Simulation summary

LiNO3 (R-3c), +0.75% uniaxial strain along [11-20]; PBEsol; calculated band-gap energy 3.03 eV